Relaxed structures from a DFT study of MeOH adsorbed on bare NiO(100)

They can include metastable forms and reference structures, such as a clean host or a free molecule. Learned potentials proposed many of the starting structures, and made any amorphous part.

A slab (CH4Ni48O49), relaxed in r2SCAN+rVV10 with the first 32 atoms held:
102
Lattice="11.7369 0 0 0 11.7369 0 0 0 21" pbc="T T F"
O 1.479 1.464 5
O 4.413 1.464 5
O 7.348 1.464 5
O 10.282 1.464 5
Ni 0.016 2.931 5.016
Ni 2.951 2.931 5.016
Ni 5.885 2.931 5.016
Ni 8.819 2.931 5.016
O 1.479 4.398 5
O 4.413 4.398 5
O 7.348 4.398 5
O 10.282 4.398 5
Ni 0.016 5.865 5.016
Ni 2.951 5.865 5.016
Ni 5.885 5.865 5.016
Ni 8.819 5.865 5.016
O 1.479 7.332 5
O 4.413 7.332 5
O 7.348 7.332 5
O 10.282 7.332 5
Ni 0.016 8.799 5.016
Ni 2.951 8.799 5.016
Ni 5.885 8.799 5.016
Ni 8.819 8.799 5.016
O 1.479 10.266 5
O 4.413 10.266 5
O 7.348 10.266 5
O 10.282 10.266 5
Ni 0.016 11.733 5.016
Ni 2.951 11.733 5.016
Ni 5.885 11.733 5.016
Ni 8.819 11.733 5.016
O 11.733 0 7.057
Ni 1.468 1.46 7.068
Ni 4.396 1.462 7.057
Ni 7.331 1.464 7.057
Ni 10.265 1.465 7.058
O 2.925 2.932 7.059
O 5.869 2.936 7.054
O 8.8 2.931 7.059
O 11.734 2.929 7.059
Ni 1.463 4.398 7.059
Ni 4.398 4.398 7.057
Ni 7.332 4.399 7.058
Ni 10.266 4.398 7.058
O 2.93 5.865 7.058
O 5.865 5.865 7.058
O 8.8 5.865 7.059
O 11.733 5.865 7.059
Ni 1.462 7.332 7.058
Ni 4.398 7.332 7.058
Ni 7.332 7.332 7.058
Ni 10.265 7.331 7.058
O 2.931 8.796 7.058
O 5.866 8.797 7.057
O 8.799 8.799 7.059
O 11.73 8.797 7.054
Ni 1.466 10.269 7.059
Ni 4.396 10.268 7.062
Ni 7.331 10.266 7.058
Ni 10.265 10.266 7.057
O 2.928 11.733 7.076
O 5.868 11.732 7.058
O 8.8 11.733 7.058
Ni 5.841 0 9.099
O 4.403 1.488 9.093
O 7.319 1.463 9.117
O 10.246 1.462 9.12
Ni 2.918 2.936 9.098
Ni 5.847 2.933 9.096
Ni 8.776 2.931 9.1
Ni 11.706 2.938 9.099
O 1.449 4.401 9.121
O 4.381 4.403 9.116
O 7.318 4.4 9.119
O 10.248 4.399 9.119
Ni 2.91 5.866 9.1
Ni 5.845 5.865 9.1
Ni 8.778 5.865 9.101
Ni 11.713 5.865 9.101
O 1.448 7.33 9.12
O 4.381 7.33 9.12
O 7.317 7.331 9.119
O 10.248 7.33 9.12
Ni 2.909 8.797 9.094
Ni 5.847 8.797 9.098
Ni 8.776 8.799 9.1
Ni 11.708 8.795 9.094
O 1.423 10.248 9.106
O 4.399 10.246 9.118
O 7.317 10.267 9.119
O 10.245 10.267 9.118
Ni 8.774 11.734 9.1
Ni 11.701 11.729 9.088
O 1.422 1.484 9.155
Ni 2.933 11.731 9.174
O 2.774 0.191 11.238
H 1.969 0.73 11.192
H 1.695 10.186 11.651
H 3.448 10.152 11.944
C 2.546 10.756 12.03
H 2.391 11.031 13.075

A slab (CH4Ni48O49), relaxed in r2SCAN+rVV10 with the first 32 atoms held:
102
Lattice="11.7369 0 0 0 11.7369 0 0 0 21" pbc="T T F"
O 1.479 1.464 5
O 4.413 1.464 5
O 7.348 1.464 5
O 10.282 1.464 5
Ni 0.016 2.931 5.016
Ni 2.951 2.931 5.016
Ni 5.885 2.931 5.016
Ni 8.819 2.931 5.016
O 1.479 4.398 5
O 4.413 4.398 5
O 7.348 4.398 5
O 10.282 4.398 5
Ni 0.016 5.865 5.016
Ni 2.951 5.865 5.016
Ni 5.885 5.865 5.016
Ni 8.819 5.865 5.016
O 1.479 7.332 5
O 4.413 7.332 5
O 7.348 7.332 5
O 10.282 7.332 5
Ni 0.016 8.799 5.016
Ni 2.951 8.799 5.016
Ni 5.885 8.799 5.016
Ni 8.819 8.799 5.016
O 1.479 10.266 5
O 4.413 10.266 5
O 7.348 10.266 5
O 10.282 10.266 5
Ni 0.016 11.733 5.016
Ni 2.951 11.733 5.016
Ni 5.885 11.733 5.016
Ni 8.819 11.733 5.016
O 2.931 0.002 7.06
Ni 1.459 1.46 7.069
Ni 4.398 1.464 7.059
Ni 7.332 1.464 7.058
Ni 10.269 1.461 7.059
O 0.001 2.931 7.057
O 2.93 2.93 7.059
O 5.865 2.931 7.059
O 8.797 2.935 7.054
Ni 1.465 4.399 7.058
Ni 4.398 4.398 7.058
Ni 7.331 4.399 7.058
Ni 10.266 4.399 7.057
O 2.932 5.864 7.059
O 5.865 5.865 7.058
O 8.799 5.865 7.059
O 11.733 5.864 7.058
Ni 1.464 7.333 7.057
Ni 4.399 7.332 7.058
Ni 7.332 7.332 7.058
Ni 10.266 7.333 7.058
O 2.936 8.796 7.054
O 5.866 8.8 7.058
O 8.797 8.798 7.056
O 11.732 8.796 7.058
Ni 1.462 10.268 7.057
Ni 4.398 10.267 7.057
Ni 7.332 10.266 7.058
Ni 10.269 10.268 7.061
O 5.865 11.734 7.058
O 8.797 11.734 7.057
O 11.731 11.734 7.077
O 4.386 1.463 9.121
O 7.315 1.464 9.12
O 10.233 1.49 9.107
Ni 2.918 2.938 9.099
Ni 5.845 2.931 9.101
Ni 8.774 2.936 9.094
Ni 11.707 2.944 9.088
O 1.446 4.403 9.121
O 4.384 4.4 9.119
O 7.315 4.401 9.12
O 10.251 4.404 9.118
Ni 2.911 5.868 9.101
Ni 5.845 5.867 9.101
Ni 8.779 5.868 9.1
Ni 11.714 5.871 9.1
O 1.448 7.33 9.117
O 4.385 7.331 9.119
O 7.315 7.332 9.119
O 10.252 7.331 9.119
Ni 2.913 8.797 9.096
Ni 5.846 8.8 9.1
Ni 8.778 8.798 9.098
Ni 11.717 8.803 9.099
O 1.472 10.246 9.093
O 10.231 10.249 9.117
O 4.388 10.267 9.116
O 7.315 10.268 9.12
Ni 2.916 11.726 9.097
Ni 5.846 11.734 9.1
Ni 8.78 11.734 9.093
O 1.468 1.49 9.154
Ni 11.716 11.719 9.175
O 0.167 0.136 11.24
H 0.708 0.939 11.215
H 10.158 1.212 11.641
H 10.121 11.192 11.922
C 10.722 0.357 12.022
H 10.986 0.506 13.07

A slab (CH4Ni48O49), relaxed in r2SCAN+rVV10 with the first 32 atoms held:
102
Lattice="11.7369 0 0 0 11.7369 0 0 0 21" pbc="T T F"
O 1.479 1.464 5
O 4.413 1.464 5
O 7.348 1.464 5
O 10.282 1.464 5
Ni 0.016 2.931 5.016
Ni 2.951 2.931 5.016
Ni 5.885 2.931 5.016
Ni 8.819 2.931 5.016
O 1.479 4.398 5
O 4.413 4.398 5
O 7.348 4.398 5
O 10.282 4.398 5
Ni 0.016 5.865 5.016
Ni 2.951 5.865 5.016
Ni 5.885 5.865 5.016
Ni 8.819 5.865 5.016
O 1.479 7.332 5
O 4.413 7.332 5
O 7.348 7.332 5
O 10.282 7.332 5
Ni 0.016 8.799 5.016
Ni 2.951 8.799 5.016
Ni 5.885 8.799 5.016
Ni 8.819 8.799 5.016
O 1.479 10.266 5
O 4.413 10.266 5
O 7.348 10.266 5
O 10.282 10.266 5
Ni 0.016 11.733 5.016
Ni 2.951 11.733 5.016
Ni 5.885 11.733 5.016
Ni 8.819 11.733 5.016
O 2.931 0.002 7.06
Ni 1.459 1.46 7.069
Ni 4.398 1.464 7.059
Ni 7.332 1.464 7.058
Ni 10.269 1.461 7.059
O 0.001 2.931 7.057
O 2.93 2.93 7.058
O 5.865 2.931 7.059
O 8.797 2.935 7.054
Ni 1.465 4.399 7.058
Ni 4.398 4.398 7.058
Ni 7.331 4.399 7.058
Ni 10.265 4.399 7.056
O 2.932 5.864 7.059
O 5.865 5.865 7.058
O 8.799 5.865 7.059
O 11.733 5.864 7.058
Ni 1.464 7.333 7.057
Ni 4.399 7.332 7.058
Ni 7.332 7.332 7.058
Ni 10.266 7.333 7.058
O 2.936 8.796 7.054
O 5.866 8.8 7.058
O 8.797 8.798 7.056
O 11.732 8.796 7.058
Ni 1.462 10.268 7.057
Ni 4.398 10.267 7.057
Ni 7.333 10.266 7.058
Ni 10.269 10.268 7.061
O 5.865 11.734 7.058
O 8.797 11.734 7.057
O 11.731 11.735 7.077
O 4.386 1.463 9.121
O 7.315 1.464 9.12
O 10.233 1.49 9.107
Ni 2.918 2.937 9.099
Ni 5.845 2.931 9.101
Ni 8.774 2.937 9.094
Ni 11.707 2.944 9.087
O 1.446 4.403 9.12
O 4.384 4.4 9.119
O 7.315 4.401 9.12
O 10.251 4.404 9.118
Ni 2.911 5.868 9.1
Ni 5.845 5.867 9.101
Ni 8.779 5.868 9.1
Ni 11.714 5.871 9.1
O 1.448 7.33 9.117
O 4.385 7.331 9.119
O 7.315 7.332 9.119
O 10.252 7.332 9.119
Ni 2.913 8.797 9.096
Ni 5.846 8.8 9.1
Ni 8.778 8.798 9.098
Ni 11.717 8.803 9.099
O 1.472 10.246 9.094
O 10.231 10.25 9.117
O 4.388 10.267 9.116
O 7.315 10.269 9.12
Ni 2.915 11.727 9.098
Ni 5.846 11.734 9.1
Ni 8.78 11.734 9.094
O 1.468 1.489 9.152
Ni 11.717 11.719 9.176
O 0.15 0.13 11.243
H 0.678 0.941 11.242
H 10.111 1.159 11.635
H 10.117 11.138 11.909
C 10.694 0.318 12.017
H 10.947 0.469 13.068

A slab (CH4Ni48O49), relaxed in r2SCAN+rVV10 with the first 32 atoms held:
102
Lattice="11.7369 0 0 0 11.7369 0 0 0 21" pbc="T T F"
O 1.479 1.464 5
O 4.413 1.464 5
O 7.348 1.464 5
O 10.282 1.464 5
Ni 0.016 2.931 5.016
Ni 2.951 2.931 5.016
Ni 5.885 2.931 5.016
Ni 8.819 2.931 5.016
O 1.479 4.398 5
O 4.413 4.398 5
O 7.348 4.398 5
O 10.282 4.398 5
Ni 0.016 5.865 5.016
Ni 2.951 5.865 5.016
Ni 5.885 5.865 5.016
Ni 8.819 5.865 5.016
O 1.479 7.332 5
O 4.413 7.332 5
O 7.348 7.332 5
O 10.282 7.332 5
Ni 0.016 8.799 5.016
Ni 2.951 8.799 5.016
Ni 5.885 8.799 5.016
Ni 8.819 8.799 5.016
O 1.479 10.266 5
O 4.413 10.266 5
O 7.348 10.266 5
O 10.282 10.266 5
Ni 0.016 11.733 5.016
Ni 2.951 11.733 5.016
Ni 5.885 11.733 5.016
Ni 8.819 11.733 5.016
O 2.931 0.002 7.059
Ni 1.459 1.46 7.069
Ni 4.398 1.464 7.059
Ni 7.332 1.464 7.058
Ni 10.269 1.461 7.059
O 0.001 2.931 7.057
O 2.93 2.93 7.059
O 5.865 2.931 7.059
O 8.797 2.935 7.054
Ni 1.465 4.399 7.058
Ni 4.398 4.398 7.058
Ni 7.331 4.399 7.058
Ni 10.266 4.399 7.057
O 2.932 5.864 7.059
O 5.865 5.865 7.058
O 8.799 5.865 7.059
O 11.733 5.864 7.058
Ni 1.464 7.333 7.058
Ni 4.399 7.332 7.058
Ni 7.332 7.332 7.058
Ni 10.266 7.333 7.058
O 2.936 8.796 7.054
O 5.866 8.8 7.058
O 8.797 8.798 7.056
O 11.732 8.796 7.058
Ni 1.462 10.268 7.057
Ni 4.398 10.267 7.057
Ni 7.333 10.266 7.058
Ni 10.269 10.268 7.061
O 5.865 11.734 7.058
O 8.797 11.734 7.057
O 11.731 11.734 7.077
O 4.386 1.463 9.121
O 7.315 1.464 9.12
O 10.233 1.49 9.106
Ni 2.919 2.938 9.099
Ni 5.846 2.931 9.101
Ni 8.774 2.936 9.094
Ni 11.707 2.945 9.088
O 1.446 4.403 9.12
O 4.384 4.4 9.119
O 7.315 4.401 9.12
O 10.251 4.404 9.118
Ni 2.912 5.868 9.101
Ni 5.846 5.867 9.101
Ni 8.779 5.868 9.1
Ni 11.714 5.871 9.1
O 1.448 7.33 9.117
O 4.385 7.331 9.119
O 7.316 7.332 9.119
O 10.252 7.331 9.119
Ni 2.913 8.797 9.096
Ni 5.846 8.8 9.1
Ni 8.778 8.798 9.099
Ni 11.717 8.803 9.1
O 1.472 10.246 9.093
O 10.231 10.249 9.117
O 4.388 10.267 9.115
O 7.315 10.268 9.12
Ni 2.917 11.726 9.097
Ni 5.847 11.734 9.1
Ni 8.78 11.734 9.094
O 1.47 1.49 9.155
Ni 11.715 11.718 9.175
O 0.183 0.145 11.238
H 0.739 0.938 11.188
H 10.2 1.261 11.639
C 10.754 0.405 12.03
H 10.135 11.25 11.959
H 11.035 0.571 13.072

A slab (CH4Ni48O49), relaxed in r2SCAN+rVV10 with the first 32 atoms held:
102
Lattice="11.7369 0 0 0 11.7369 0 0 0 21" pbc="T T F"
O 1.479 1.464 5
O 4.413 1.464 5
O 7.348 1.464 5
O 10.282 1.464 5
Ni 0.016 2.931 5.016
Ni 2.951 2.931 5.016
Ni 5.885 2.931 5.016
Ni 8.819 2.931 5.016
O 1.479 4.398 5
O 4.413 4.398 5
O 7.348 4.398 5
O 10.282 4.398 5
Ni 0.016 5.865 5.016
Ni 2.951 5.865 5.016
Ni 5.885 5.865 5.016
Ni 8.819 5.865 5.016
O 1.479 7.332 5
O 4.413 7.332 5
O 7.348 7.332 5
O 10.282 7.332 5
Ni 0.016 8.799 5.016
Ni 2.951 8.799 5.016
Ni 5.885 8.799 5.016
Ni 8.819 8.799 5.016
O 1.479 10.266 5
O 4.413 10.266 5
O 7.348 10.266 5
O 10.282 10.266 5
Ni 0.016 11.733 5.016
Ni 2.951 11.733 5.016
Ni 5.885 11.733 5.016
Ni 8.819 11.733 5.016
Ni 1.466 1.462 7.061
Ni 4.396 1.463 7.057
Ni 7.332 1.464 7.057
Ni 10.267 1.464 7.058
O 2.929 2.935 7.058
O 5.87 2.934 7.054
O 8.8 2.93 7.059
O 11.731 2.933 7.056
Ni 1.463 4.397 7.058
Ni 4.398 4.397 7.058
Ni 7.333 4.398 7.058
Ni 10.266 4.398 7.058
O 2.931 5.866 7.058
O 5.866 5.866 7.059
O 8.799 5.865 7.059
O 11.733 5.865 7.059
Ni 1.463 7.331 7.056
Ni 4.399 7.331 7.058
Ni 7.332 7.332 7.058
Ni 10.265 7.331 7.058
O 2.935 8.799 7.057
O 5.864 8.8 7.058
O 8.799 8.799 7.059
O 11.731 8.796 7.055
Ni 1.466 10.269 7.059
Ni 4.394 10.27 7.069
Ni 7.332 10.266 7.059
Ni 10.267 10.266 7.058
O 2.928 11.732 7.077
O 5.865 11.728 7.059
O 8.8 11.733 7.058
O 11.731 11.733 7.057
Ni 5.849 0.004 9.098
O 1.428 1.481 9.116
O 4.407 1.485 9.093
O 7.322 1.463 9.116
O 10.249 1.462 9.12
Ni 2.914 2.928 9.099
Ni 5.848 2.933 9.096
Ni 8.78 2.931 9.1
Ni 11.712 2.933 9.098
O 1.449 4.399 9.119
O 4.382 4.401 9.117
O 7.319 4.399 9.119
O 10.249 4.398 9.119
Ni 2.911 5.86 9.1
Ni 5.846 5.863 9.101
Ni 8.779 5.864 9.101
Ni 11.713 5.862 9.1
O 1.448 7.327 9.118
O 4.38 7.328 9.121
O 7.318 7.33 9.119
O 10.249 7.33 9.12
Ni 2.904 8.787 9.088
Ni 5.852 8.793 9.099
Ni 8.779 8.799 9.101
Ni 11.708 8.794 9.094
O 1.43 10.241 9.108
O 7.319 10.268 9.121
O 10.249 10.267 9.121
Ni 8.78 11.733 9.1
Ni 11.713 11.733 9.093
Ni 2.914 0.012 9.174
O 4.401 10.242 9.152
H 3.601 10.8 11.247
O 3.081 11.616 11.24
H 1.302 10.598 11.651
H 1.307 0.626 11.875
C 1.883 11.449 12.012
H 2.129 11.326 13.068
